Computed values

Crystal, Space group, Case, Functional, Remark, Result
Al10Cu2Gd, "Cmcm, no. 63", -, PBE+U, -, "calculated band gap on the k-point mesh, which may exceed the true gap (0 if below 0.1 eV) 0.00 eV"
NaAu2, Fd-3m, -0.5% biaxial strain in the (001) plane, PBEsol, without LO-TO splitting, ω_max(Γ) 224 1/cm